Simulation summary

* MnZn2N3 (100) (Cmc21), 9.4 Å thick: HISS (remark: not the ground state) magnetization M 0.33 μ_B/atom
* TlCdBr3 (Pnma): DFT (PBEsol) computed direct band gap 2.614 eV
* HfTaGe (100) (P4/nmm), 9.5 Å thick: DFT (r2SCAN) density of electronic states g(E) within roughly 0.2 eV on either side of the Fermi level 0.762 states/eV per atom
* Cu2FeSiSe4 (Fmm2), neutral antisite Cu on the Fe sublattice, 32-atom supercell, referenced to the pure elements: vdW-DF2 (remark: doubtful: it includes the strain energy of another functional's geometry) formation enthalpy -0.35 eV